{"formula": "ordered Mo0.4W0.6N", "sg": "P-6m2", "xc": "PBEsol", "incompressibility [GPa]": 386}
{"formula": "Hf3Zr2TiAu3Cu3", "sg": "Cmm2", "xc": "SevenNet-0 (machine-learned potential)", "incompressibility [GPa]": 127}